We ran OFR2 on cubic Ni3Bi2Se2 [I213, No. 199] and found that its DOS near E_F (about ±0.4 eV) is 0.356 states/eV per atom. We ran r2SCAN meta-GGA on a Hg dopant on a Ga site (site 1 of 3) in orthorhombic Y2RhNi3Ga4 [C222, No. 21] (sublattice concentration 1/12) and found that its DOS near E_F (about ±0.4 eV) is 0.584 states/eV per atom. We ran HSE06 hybrid DFT on a neutral missing Ag atom (next to 7 Ag, 2 Au and 2 Sn) in trigonal Au3Ag7Sn [P3m1, No. 156] (33 atoms per supercell) and found that its DOS near E_F (about ±0.4 eV) is 0.241 states/eV per atom. We ran BEEF-vdW on tetragonal Ru3FeGa2 [P4/mmm, No. 123] and found that its DOS near E_F (about ±0.4 eV) is 0.782 states/eV per atom and its maximum atom-resolved spin moment is 2.431 μB. When hexagonal Zr3Ti3CoSe2 [P-62m, No. 189] is calculated with WC, the DOS near E_F (about ±0.4 eV) is 0.828 states/eV per atom. When a Bi dopant on a Nb site in cubic Li3LaNb4O12 [Im-3, No. 204] (sublattice concentration 1/8) is calculated with r2SCAN+SOC, the DOS near E_F (about ±0.4 eV) is 0.114 states/eV per atom. We ran HISS on ScRhAu2 [P4/mmm] and found that its DOS near E_F (about ±0.4 eV) is 0.127 states/eV per atom. We ran HSE06 hybrid DFT on ScBiSe [P4/nmm] and found that its DOS near E_F (about ±0.4 eV) is 0.431 states/eV per atom. When a neutral missing B atom in hexagonal ScAl2B6 [P6/mmm, No. 191] (54 atoms per supercell) is calculated with r2SCAN meta-GGA, the DOS near E_F (about ±0.4 eV) is 0.181 states/eV per atom. We ran SOGGA on a neutral missing Nb atom in trigonal TiSi2NbC4 [P3m1, No. 156] (32 atoms per supercell) and found that its DOS near E_F (about ±0.4 eV) is 0.193 states/eV per atom. We ran GGA-PBEsol on a W dopant on a Sc site in rhombohedral SrMgSc2Au4 [R-3m, No. 166] (sublattice concentration 1/8) and found that its DOS near E_F (about ±0.4 eV) is 0.608 states/eV per atom. We ran v2-sregTM on a neutral Ni-on-Si antisite in ZrNi5Si [P4/mmm] (28-atom cell) and found that its DOS near E_F (about ±0.4 eV) is 0.503 states/eV per atom. When a neutral H interstitial defect in trigonal Ag2Zn7 [P-31m, No. 162] (27 atoms per supercell) is calculated with GGA-PBEsol, the DOS near E_F (about ±0.4 eV) is 0.278 states/eV per atom. When a Bi dopant on a W site in delta-tungsten mononitride [P-6m2, No. 187] (sublattice concentration 1/18) is calculated with HSE06 hybrid DFT, the DOS near E_F (about ±0.4 eV) is 0.287 states/eV per atom. When Sr2Zn4GaSn3 [P-4m2] is calculated with HSE12, the DOS near E_F (about ±0.4 eV) is 0.194 states/eV per atom. When tetragonal Ni2B (dinickel boride) [I4/mcm, No. 140] is calculated with DFT-LDA, the DOS near E_F (about ±0.4 eV) is 0.648 states/eV per atom. We ran HSE06 hybrid DFT on orthorhombic Sc2Co7NiAl2 [Cmm2, No. 35] (closely spaced dopants) and found that its DOS near E_F (about ±0.4 eV) is 0.329 states/eV per atom, its spin polarization near the Fermi level is -1.75 %, its total magnetic moment per cell is 25.05 μB and its maximum atom-resolved spin moment is 1.995 μB. We ran r2SCAN meta-GGA on a Se dopant on an O site in hexagonal Y3InO [P63/mmc, No. 194] (sublattice concentration 1/6) and found that its DOS near E_F (about ±0.4 eV) is 0.812 states/eV per atom. When a Ca dopant on an Y site in tetragonal YGa5Al [P4/mmm, No. 123] (Ca doping level: 16.7%) is calculated with r2SCAN+SOC (remark: doubtful: the k-mesh, or the interpolation on it, may be too coarse), the DOS near E_F (about ±0.4 eV) is 0.324 states/eV per atom. We ran optB88-vdW on Sc substituting for Hf in Hf2Si [I4/mcm] (1 in 16) and found that its DOS near E_F (about ±0.4 eV) is 0.540 states/eV per atom. When an Ir dopant on a Cu site in orthorhombic La2CuO4 (lanthanum cuprate) [Cmce, No. 64] (sublattice concentration 1/4) is calculated with GGA-PBEsol, the DOS near E_F (about ±0.4 eV) is 0.134 states/eV per atom. We ran r2SCAN+SOC on a Zr dopant on a Nb site (15-fold site) in monoclinic Nb5AlSn2 [C2/c, No. 15] (sublattice concentration 1/20) (remark: doubtful: the cells may differ in a second way, such as a distortion that only some of them made, so their differences needn't come from the stated change) and found that its DOS near E_F (about ±0.4 eV) is 0.583 states/eV per atom. We ran GGA-PBEsol on a Zr dopant on a La site in trigonal La2Zn3Al6 [P31m, No. 157] (sublattice concentration 1/6) and found that its DOS near E_F (about ±0.4 eV) is 0.284 states/eV per atom. We ran GGA-PBEsol on a neutral C vacancy in Zr4CO [Pnc2] (24-atom cell) and found that its DOS near E_F (about ±0.4 eV) is 0.744 states/eV per atom.